Formula	Symmetry	Case	Theory	Remark	Result
Ba3Ag3AuIn2	Cm, No. 8	-0.5% biaxial strain in the (100) plane	PBEsol	-	volume per atom 29 Å³/atom
Y4Zn2Al	R-3m, No. 166	-	HSE06	-	volume per atom 26 Å³/atom
Mg2VPN4	Fmm2	-	MS-B86bl	-	total magnetic moment per atom 0.0 μB per atom
Ti2Si5C7	R3m, No. 160	-	GW (G0W0@PBE)	-	calculated bandgap energy 1.9 eV
Ta2Cr3Fe	R-3m	-	MACE-MPA-0 (machine-learned potential)	-	incompressibility 213 GPa
C3Se8	P-1, No. 2	-	r²SCAN+rVV10	-	calculated Eg (direct) 1.401 eV
MgCu8	I4/mmm, No. 139	-	r²SCAN	-	volume per atom 12 Å³/atom
chalcopyrite lithium thioindate	I-42d, No. 122	-	PET-OMat-S (machine-learned potential)	-	elastic stiffness constant C44 25.92 GPa; Voigt-Reuss-Hill Poisson ratio ν_VRH 0.296; aggregate compressional wave velocity VP 4.263 km/s; polycrystalline transverse sound velocity 2.294 km/s; Debye temperature from elastic constants 266.8 K
CoPt2Pd	P4/mmm, No. 123	spins parallel	LDA	-	volume per atom 13 Å³/atom
TiTa4Fe5	P4/mmm, No. 123	+1.2% biaxial strain in the (001) plane	mBEEF	doubtful	near-Fermi-level density of states (DOS, window half-width ≈ 0.2 eV) 0.627 states/eV per atom; spin polarization P close to the Fermi level 55.45 %; maximum spin magnetic moment on a single atom 1.515 μ_B
Sc4ZrFe5	P4/mmm, No. 123	at 4 GPa	MS-PBEl	-	near-Fermi-level density of states (DOS, window half-width ≈ 0.2 eV) 0.700 states/eV per atom; maximum spin magnetic moment on a single atom 2.149 μ_B
Ti3Fe4Ga	P4/mmm, No. 123	-	PET-OMat-S (machine-learned potential)	-	E_f -0.4 eV per atom
Cs2CaMn2Te4	C2/m, No. 12	+0.8% biaxial strain in the (010) plane	PBEsol	-	electron effective mass m* 3.37 mₑ
PrIrSi	P4/nmm, No. 129	-	PBEsol	-	near-Fermi-level density of states (DOS, window half-width ≈ 0.2 eV) 1.888 states/eV per atom; spin polarization P close to the Fermi level 88.40 %; maximum spin magnetic moment on a single atom 1.964 μ_B
NbMo2S3Se3	P3m1, No. 156	+0.5% uniaxial strain along [1-100]	GFN1-xTB (tight binding)	doubtful: it relaxed to a cell whose proportions differ from the given one's by over 8%	near-Fermi-level density of states (DOS, window half-width ≈ 0.2 eV) 0.513 states/eV per atom; strain energy per atom 0.186 meV per atom; applied uniaxial stress (σ > 0 for tension) 0.585 GPa
PrSCl	P4/nmm, No. 129	+1.2% shear strain between [110] and [001]	PBEsol	-	maximum spin magnetic moment on a single atom 1.924 μ_B; shear stress σs 0.412 GPa
LiH3NI	P2_1, No. 4	-	r²SCAN+D3(BJ)	-	calculated Eg (direct) 4.807 eV
CsZn4Bi2As	P4/mmm, No. 123	-	LDA	-	near-Fermi-level density of states (DOS, window half-width ≈ 0.2 eV) 0.227 states/eV per atom
Au3Ag4Cu2In3	P3m1, No. 156	-	r²SCAN	-	near-Fermi-level density of states (DOS, window half-width ≈ 0.4 eV) 0.246 states/eV per atom
HgZnSSe	R3m, No. 160	-	PET-OMAD-S (machine-learned potential)	-	incompressibility 59 GPa
Ag5Cu3	P2/m, No. 10	-	EAM (force field)	-	VRH shear modulus G 29.84 GPa; Young's modulus (Voigt–Reuss–Hill average) 82.41 GPa; Voigt-Reuss-Hill Poisson ratio ν_VRH 0.381; aggregate compressional wave velocity VP 3.977 km/s; polycrystalline transverse sound velocity 1.744 km/s; Debye temperature from elastic constants 235.4 K
BaLa2CdS5	I4/mcm	-	r²SCAN	-	E_f -2.1 eV per atom
Cu5RuAl6	Cmmm	-	HSE06	-	volume per atom 13 Å³/atom
cubic lead zirconate	-	-	r²SCAN	-	electron effective mass m* 0.29 mₑ